Calculated properties

- (11-20)-oriented wurtzite lithium chloride surface, 13.7 Å thick: GGA-PBE electron affinity (EA) 1.7 eV
- (11-20)-oriented LuScPt<sub>2</sub>Bi<sub>2</sub> surface (R3m, rhombohedral), 9.3 Å thick: GGA-PBE (remark: doubtful: the k-points may have missed a band edge, or a crossing of bands) electron affinity (EA) 3.7 eV